Calculated properties

hexagonal ScAgGe (10-10) [P-62m, no. 189], 7.9 Å film | PET-MAD-S 1.6 (machine-learned potential) | surface energy γ: 1.45 J/m²
tetragonal PrRh2Si2 [I4/mmm, no. 139] | r2SCAN meta-GGA | net spin moment: 0.48 μB per atom
orthorhombic AgAl3 (100) [Pmmn, no. 59], 4.4 Å film | MACE-MPA-0 (machine-learned potential) | surface energy γ: 0.85 J/m²
reidite (zirconium silicate) [I4_1/a, no. 88], Ir dopant on a Si site, 12.5% Ir | PBEsol+SOC (remark: doubtful) | net spin magnetization integrated over the cell: 0.444 μB | largest atomic spin magnetic moment: 0.255 μB | maximum on-site orbital magnetic moment (absolute value): 0.149 μB